Simulation summary

Compound & System & Method & Remark & Result \\
\hline
amorphous In-Zn-O with In:Zn = 1:5 & In atom (bonded to 4 O; to 5 O without the defect; 2.63 Å from the defect) at interstitial H (charge -1; as H on metal; nearest metals Zn at 1.7 Å, Zn at 1.7 Å, Zn at 2.6 Å, In at 2.6 Å and In at 3.3 Å) & r²SCAN & not checked against measurements; a learned potential made the glass; usually not the lowest form at this charge; without the cell's charged background, about 0.2 eV higher per unit of positive charge; with the core hole its sign may differ & initial-state contribution to the In 1s binding energy shift from the average over In atoms in the defect-free film 0.24 eV; In 1s BE shift (initial state only, same atom, defective minus pristine) 0.17 eV \\
amorphous InGaZnO_x (In/Ga/Zn molar ratio 1/3/6) & In atom (bonded to 6 O; 3.59 Å from the defect) at interstitial H (charge -1; as H on metal; nearest metals Zn at 1.7 Å, Zn at 1.8 Å, Zn at 1.9 Å, Zn at 2.4 Å and Ga at 3.1 Å) & LAK on r2SCAN geometries & such values missed their lab check, which had only other elements; a learned potential made the glass; usually not the lowest form at this charge; includes a lasting rearrangement of the glass & nuclear quadrupole interaction constant C_Q(¹¹⁵In) -198 MHz \\